First-principles data

rev-vdW-DF2 run on hydroxylated m-HfO2(001) (7.6 μ-OH per nm²), band of the antisymmetric Hf-O stretch of OH bonded to two Hf (one mode per cell) at the reacting site after the step O-H* + O-MoO2Cl* → (O)2MoO2* + HCl (earlier: MoO2Cl2 binds at O-H and loses Cl as HCl), slab model with a cell area of 1.1 nm² (remark: not checked against measurements; the product may have lower forms; less sure, as it couples to atoms that were held) finished: infrared intensity (per cell, field normal to the surface) = 0.7 km/mol
DFT-PBEsol run on Si(110) covered with hydrogen except at the reacting site, band of the bend of SiH bonded to Ge and two Si (2 modes per cell) at the reacting site after the step SiH3CH3(g) → SiH2CH3* + H* (at two bonded surface atoms (bare Ge and bare Ge)), slab model with a cell area of 1.3 nm² (remark: not checked against measurements; the product may have lower forms; rough, from few k-points) finished: infrared intensity (per cell, summed over both in-plane directions) = 530 km/mol
r²SCAN+rVV10 run on α-cristobalite SiO2(101) with a single-silanol density of 4.9 nm⁻², band of the Si-O stretch of OH bonded to Hf and Si (one mode per cell) at the reacting site before the step O-HfCl3* + H → O-HfCl2* + HCl (earlier: HfCl4 binds at O-H and loses Cl as HCl), slab model with a cell area of 1.6 nm² (remark: not checked against measurements; less sure, as it couples to atoms that were held) finished: infrared intensity (per cell, field normal to the surface) = 37 km/mol
rev-vdW-DF2 run on OH-terminated amorphous InGaZnO4 (6.9 OH nm⁻²), band of the O-H stretch of weakly hydrogen-bonded OH bonded to Ga (one mode per cell) at the reacting site before the step O-H* + MoO2Cl2 → O-MoO2Cl* + HCl, slab model with a cell area of 1.2 nm² (remark: not checked against measurements; one small patch, and a learned potential made the glass) finished: infrared intensity (per cell, field normal to the surface) = 6.0 km/mol
rev-vdW-DF2 run on Au(111) (clean), band of the rock of CH3 bonded to Si (the highest in wavenumber of 3 such; 3 modes per cell) at the reacting site after the step SiMe3(NMe2) → SiMe3* + NMe2*, slab model with a cell area of 1.2 nm² (remark: not checked against measurements; the real surface's full reconstruction is left out; the product may have lower forms) finished: infrared intensity (per cell, field normal to the surface) = 68 km/mol
rev-vdW-DF2 run on Ru(0001) (clean), band of the up-and-down vibration of H bonded to three Ru (one mode per cell) at the reacting site before the step C5H5* + H* → CpH (earlier: CpH dissociates at a bond to H), slab model with a cell area of 1.0 nm² (remark: not checked against measurements) finished: infrared intensity (per cell, field normal to the surface) = 0.0 km/mol
DFT-PBEsol run on Mo(110) (clean), band of the C-H stretch of CH3 bonded to N (the lower in wavenumber of 2 such; one mode per cell) at the reacting site after the step SiMe3(NMe2) → SiMe3* + NMe2*, slab model with a cell area of 1.1 nm² (remark: not checked against measurements; the product may have lower forms) finished: infrared intensity (per cell, field normal to the surface) = 2.0 km/mol
DFT-PBEsol run on hydroxylated monoclinic ZrO2(001), with 7.5 bridging OH per nm², band of the bend of OH bonded to two Zr (the 3rd highest in wavenumber of 3 such; 2 modes per cell) at the reacting site before the step O-H* + HfCl4 → O-HfCl3* + HCl, 1.1 nm² cell (remark: not checked against measurements; less sure, as it couples to atoms that were held) finished: infrared intensity (per cell, field normal to the surface) = 15 km/mol
r²SCAN+rVV10 run on Rh(111) (clean), band of the bend of CH bonded to two C and Co (mixed with the C-C stretch of CH bonded to two C and Co; the highest in wavenumber of 6 such; 2 modes per cell) at the reacting site after the step CoCp(CO)2 → Co(C5H5)(CO)* + CO*, slab model with a cell area of 1.0 nm² (remark: not checked against measurements; the product may have lower forms) finished: infrared intensity (per cell, field normal to the surface) = 0.3 km/mol
rev-vdW-DF2 run on hydroxylated α-Al2O3(0001), with 15.3 bridging OH per nm², band of the bend of OH bonded to two Al (the higher in wavenumber of 2 such; one mode per cell) at the reacting site after the step O-H* + Ru(EtCp)2 → O-Ru(EtCp)* + EtCpH, 1.4 nm² cell (remark: not checked against measurements; the product may have lower forms; less sure, as it couples to atoms that were held) finished: infrared intensity (per cell, field normal to the surface) = 2.6 km/mol
DFT-PBEsol run on β-Si3N4(0001) with 6.0 NH2 and 6.0 NH per nm², band of the rock of CH3 bonded to Si (the lower in wavenumber of 2 such; one mode per cell) at the reacting site after the step N-H* + SiMe3(NMe2) → N-SiMe2(NMe2)* + CH4, 1.5 nm² cell (remark: not checked against measurements; the product may have lower forms) finished: infrared intensity (per cell, field normal to the surface) = 1.0 km/mol
r²SCAN+rVV10 run on H/Ge(111) at 1 ML coverage (one H atop each surface Ge), band of the bend of GeH bonded to three Ge (8 modes per cell) at the reacting site after the step Ge-H* + SiMe3(NMe2) → Ge-SiMe3* + HNMe2, slab model with a cell area of 1.2 nm² (remark: not checked against measurements; the product may have lower forms) finished: infrared intensity (per cell, field normal to the surface) = 1.0 km/mol
DFT-PBEsol run on AlN(10-10) with all Al on-top sites singly occupied by NH2 and all N on-top sites by H, band of the scissor of NH2 bonded to Al and Hf (one mode per cell) at the reacting site after the step N-H* + N-Hf(NH2)3* → (N)2Hf(NH2)2* + NH3 (earlier: HfCl4 binds at N-H and loses Cl as HCl, then NH3 replaces the grafted group's Cl with NH2, releasing HCl (three times)), slab model with a cell area of 0.9 nm² (remark: not checked against measurements; the product may have lower forms; rough, from few k-points) finished: infrared intensity (per cell, summed over both in-plane directions) = 1.6 km/mol
DFT-PBEsol run on Al(111) (clean), band of the rock of CH3 bonded to Si (mixed with the antisymmetric Si-C stretch of CH3 bonded to Si; the 2nd highest in wavenumber of 3 such; 2 modes per cell) at the reacting site after the step SiMe3(NMe2) → SiMe3* + NMe2*, slab model with a cell area of 1.1 nm² (remark: not checked against measurements; the product may have lower forms) finished: infrared intensity (per cell, field normal to the surface) = 0.3 km/mol